Simulation summary

## rutile SnO2 in No. 136, Ca incorporated on the Sn sublattice (Ca_Sn), charge +1, spin 3/2, about Cs symmetry, nucleus: Sn with 6 O at 2.00 to 2.13 Å, 2.13 Å from the atom with the most spin
DD-PBE0 on HSE06 geometries results
remark: the ground state is unsure; the isotropic part lacks core polarization
isotropic ¹¹⁹Sn hyperfine coupling constant A_iso: 47.9 MHz
¹¹⁹Sn dipolar hyperfine coupling T (A∥ = a_iso + 2T): 1.61 MHz

## monoclinic HfO2 in P21/c, Nb on Hf's site next to Sn on Hf's site, charge 0, spin 1/2, about C1 symmetry, nucleus: Sn with 7 O at 2.03 to 2.36 Å, part of the defect, 3.4 Å from the atom with the most spin
r²SCAN on HSE06 geometries results
remark: the isotropic part lacks core polarization
isotropic ¹¹⁹Sn hyperfine coupling constant A_iso: -2160 MHz
¹¹⁹Sn dipolar hyperfine coupling T (A∥ = a_iso + 2T): -9.62 MHz